## Na2LiCeI6 (space group R3)
hybrid DFT (HSE06) results
theoretical direct gap E_g^dir: 4.23 eV

## monoclinic MgSrRbI₅ (space group #15)
r2SCAN+rVV10 results
4p orbital population per Rb atom (occupied states): 6.0
barycentre of the filled part of the Rb 4p band referenced to the valence band edge E_v: -9.76 eV
5p orbital population per I atom (occupied states): 5.7
barycentre of the filled part of the I 5p band referenced to the valence band edge E_v: -1.03 eV

## monoclinic K₂VCO₇P (space group #11)
r2SCAN+U results
absolute value of eQV_zz/h at the vanadium nucleus: 9.17 MHz
highest-frequency V NQR line: 1.93 MHz
carbon electric field gradient (V_zz): 2.73 ×10²¹ V/m²
quadrupole asymmetry parameter for carbon: 0.48
phosphorus electric field gradient (V_zz): -2.61 ×10²¹ V/m²
quadrupole asymmetry parameter for phosphorus: 0.26

## tetragonal SnCuPd (space group #107)
DFT (r2SCAN) results
mean atoms-in-molecules (AIM) basin volume for Pd: 17.7 Å^3
mean atoms-in-molecules (AIM) basin volume for Cu: 12.8 Å^3
mean atoms-in-molecules (AIM) basin volume for Sn: 17.7 Å^3